DFT results

aqueous [Ge(C2O4)2(OH)2]²⁻ (octahedral, singlet, ligand bound by 4 carboxyl O; ligand, in any protonation state: oxalate) was studied in ωB97M-V/SMD//B3LYP-D4 with no outer waters, where its HOMO energy equals -10.137 eV, its LUMO energy (may be a diffuse state) equals 0.845 eV, its continuum solvation energy equals -713.5 kJ/mol and its dipole moment (about the center of mass) equals 7.08 D. [Zr(HPO₄)₂(OH)(H₂O)₂]⁻(aq) (pentagonal bipyramidal, singlet, ligand bound by 4 phosphoryl O, protonated at phosphoryl O ×2; ligand, in any protonation state: phosphate) was studied in ωB97M-V/SMD//B3LYP-D4 with no outer waters, where its HOMO energy equals -10.473 eV, its LUMO energy (may be a diffuse state) equals 0.626 eV, its continuum solvation energy equals -409.6 kJ/mol and its dipole moment (about the center of mass) equals 16.81 D.